Simulation summary

Within PBE, the (11-20) surface plane of hexagonal TiIn (P-6m2) (d_slab = 9.3 Å) is found to have a mean NN distance of 2.810 Å, a slab thickness d between the centres of the outermost atoms of 7.797 Å and a separation of the closest pair of atoms of 2.688 Å.
A (110) film of NiZn (about 12 Å thick, with Li for the outermost Zn) was studied in PBE, where its mean NN distance equals 2.477 Å, its thickness t measured between outermost atomic centres equals 10.20 Å and its d_NN between a substituted site and the rest of the film equals 2.586 Å.
The (001) surface of rock-salt TiN (Fm-3m) (6.3 Å film) was studied in PBEsol, where its mean NN distance equals 2.044 Å, its slab thickness d between the centres of the outermost atoms equals 4.343 Å and its separation of the closest pair of atoms equals 1.978 Å.
The (001) surface of B-Ta2O5 (C2/c) (5.4 Å film) was studied in r2SCAN, where its mean NN distance equals 1.829 Å, its slab thickness d between the centres of the outermost atoms equals 5.202 Å and its separation of the closest pair of atoms equals 1.737 Å.
The (11-20) surface plane of trigonal GeSi2C2Sn (P3m1) (d_slab = 5.2 Å) was studied in PBEsol, where its mean NN distance equals 1.968 Å, its slab thickness d between the centres of the outermost atoms equals 4.837 Å and its separation of the closest pair of atoms equals 1.653 Å.
Within PBE, the (111) surface plane of L12 LaPd3 (d_slab = 9.8 Å) is found to have a mean NN distance of 2.907 Å, a slab thickness d between the centres of the outermost atoms of 7.599 Å and a separation of the closest pair of atoms of 2.886 Å.
The (11-20) surface plane of rhombohedral copper chromium disulfide (R3m) (d_slab = 6.9 Å) was studied in PBEsol, where its mean NN distance equals 2.226 Å, its slab thickness d between the centres of the outermost atoms equals 5.467 Å and its separation of the closest pair of atoms equals 2.171 Å.
Within PBEsol, the (110) surface plane of cubic nickel (Fm-3m) (d_slab = 3.7 Å) is found to have a mean NN distance of 2.321 Å, a slab thickness d between the centres of the outermost atoms of 2.276 Å and a separation of the closest pair of atoms of 2.276 Å.
Within PBEsol, a (10-10) thin film of zinc(II) selenide (approx. thickness 10 Å, O instead of the outermost Se) is found to have a mean NN distance of 2.188 Å, a thickness t measured between outermost atomic centres of 6.521 Å and a d_NN between a substituted site and the rest of the film of 1.861 Å.
The (100) surface plane of rutile (titania) (d_slab = 9.3 Å) was studied in PBE, where its mean NN distance equals 1.856 Å, its slab thickness d between the centres of the outermost atoms equals 8.916 Å and its separation of the closest pair of atoms equals 1.837 Å.
The (100) surface plane of FeB-type zirconium monogermanide (d_slab = 10.6 Å) was studied in PBE, where its mean NN distance equals 2.687 Å, its slab thickness d between the centres of the outermost atoms equals 8.874 Å and its separation of the closest pair of atoms equals 2.631 Å.
Within PBE, the (010) surface plane of monoclinic BaPSe3 (P21/c) (d_slab = 12.2 Å) is found to have a mean NN distance of 2.439 Å, a slab thickness d between the centres of the outermost atoms of 12.00 Å and a separation of the closest pair of atoms of 2.199 Å.
Within LDA, the (0001) surface plane of α-quartz germanium oxide (P3121) (d_slab = 5.6 Å) is found to have a mean NN distance of 1.712 Å, a slab thickness d between the centres of the outermost atoms of 4.405 Å and a separation of the closest pair of atoms of 1.650 Å.
The (11-20) surface of Li2ZnSi3 (P3m1) (4.1 Å film) was studied in PBE, where its mean NN distance equals 2.436 Å, its slab thickness d between the centres of the outermost atoms equals 2.739 Å and its separation of the closest pair of atoms equals 2.329 Å.
Within PBEsol, a (110) film of MoNi (about 11 Å thick ({100} on the underlying cubic axes), with Pt for the outermost Ni) is found to have a mean NN distance of 2.594 Å, a thickness t measured between outermost atomic centres of 9.296 Å and a d_NN between a substituted site and the rest of the film of 2.615 Å.
The (100) surface plane of orthorhombic Ga3Al2P3As2 (Imm2) (d_slab = 5.9 Å) was studied in PBEsol, where its mean NN distance equals 2.369 Å, its slab thickness d between the centres of the outermost atoms equals 4.469 Å and its separation of the closest pair of atoms equals 2.334 Å.
A two-dimensional crystal of monoclinic HfZrS4 (C2/m) (thickness of 3 layers) was studied in r²SCAN+D3(BJ), where its mean NN distance equals 2.545 Å, its thickness t measured between outermost atomic centres equals 14.63 Å and its average spacing between adjacent layers equals 5.875 Å.
Within PBEsol, the (110) surface plane of chalcopyrite silver gallium diselenide (d_slab = 6.3 Å) is found to have a mean NN distance of 2.412 Å and a slab thickness d between the centres of the outermost atoms of 4.985 Å.
The (010) surface plane of orthorhombic MgHf2O5 (Cmcm) (d_slab = 10.3 Å) was studied in PBE, where its mean NN distance equals 1.991 Å, its slab thickness d between the centres of the outermost atoms equals 9.684 Å and its separation of the closest pair of atoms equals 1.885 Å.
Within PBEsol, the (100) surface plane of monoclinic Pb3Cd2Te5 (C2/m) (d_slab = 6.4 Å) is found to have a mean NN distance of 2.870 Å, a slab thickness d between the centres of the outermost atoms of 5.305 Å and a separation of the closest pair of atoms of 2.695 Å.
Within PBEsol, the (100) surface of ZrTiGe2Si2 (C2) (8.7 Å film) is found to have a mean NN distance of 2.570 Å, a slab thickness d between the centres of the outermost atoms of 6.682 Å and a separation of the closest pair of atoms of 2.513 Å.
Within PBE+D3(BJ), a two-dimensional crystal of orthorhombic vanadia (Pmmn) (1-layer-thick film) is found to have a mean NN distance of 1.701 Å, a thickness t measured between outermost atomic centres of 4.422 Å, a unit-cell parameter a of 3.570 Å and a unit-cell parameter b of 11.31 Å.
A two-dimensional crystal of rhombohedral BiInSe2Te (R3m) (thickness of 2 layers) was studied in PBE+D3(BJ), where its mean NN distance equals 2.850 Å, its thickness t measured between outermost atomic centres equals 16.50 Å and its average spacing between adjacent layers equals 9.515 Å.
The (100) surface plane of monoclinic TeSe5 (C2) (d_slab = 5.3 Å) was studied in PBEsol, where its mean NN distance equals 2.552 Å, its slab thickness d between the centres of the outermost atoms equals 3.040 Å and its separation of the closest pair of atoms equals 2.433 Å.
The (11-20) surface plane of trigonal ScAlN2 (P3m1) (d_slab = 10.0 Å) was studied in PBEsol, where its mean NN distance equals 1.905 Å, its slab thickness d between the centres of the outermost atoms equals 8.595 Å and its separation of the closest pair of atoms equals 1.811 Å.
Within PBEsol, the (10-10) surface plane of hexagonal cesium magnesium trichloride (P63/mmc) (d_slab = 6.2 Å) is found to have a mean NN distance of 2.673 Å, a slab thickness d between the centres of the outermost atoms of 3.861 Å and a separation of the closest pair of atoms of 2.466 Å.
The (010) surface plane of orthorhombic SrCaPt2Cd (Imm2) (d_slab = 11.7 Å) was studied in PBEsol, where its mean NN distance equals 2.772 Å, its slab thickness d between the centres of the outermost atoms equals 10.75 Å and its separation of the closest pair of atoms equals 2.536 Å.
The (11-20) surface plane of hexagonal Hf2N2S (P63/mmc) (d_slab = 7.2 Å) was studied in PBE, where its mean NN distance equals 2.173 Å, its slab thickness d between the centres of the outermost atoms equals 7.629 Å and its separation of the closest pair of atoms equals 2.039 Å.
Within PBE+D3(BJ), a two-dimensional crystal of orthorhombic NdLaTe6 (Amm2) (thickness of 2 layers) is found to have a mean NN distance of 3.151 Å, a thickness t measured between outermost atomic centres of 22.20 Å and an average spacing between adjacent layers of 12.88 Å.
A (010) thin film of titanium monosilicide (approx. thickness 8 Å, Zr instead of the outermost Ti) was studied in PBE, where its mean NN distance equals 2.647 Å, its thickness t measured between outermost atomic centres equals 7.016 Å and its d_NN between a substituted site and the rest of the film equals 2.662 Å.
The (010) surface plane of orthorhombic In2AlP3 (Imm2) (d_slab = 18.2 Å) was studied in PBEsol, where its mean NN distance equals 2.423 Å, its slab thickness d between the centres of the outermost atoms equals 16.47 Å and its separation of the closest pair of atoms equals 2.358 Å.
Within PBE, the (11-20) surface of silver subfluoride (Ag2F) (P-3m1) (4.6 Å film) is found to have a mean NN distance of 2.440 Å, a slab thickness d between the centres of the outermost atoms of 3.169 Å and a separation of the closest pair of atoms of 2.389 Å.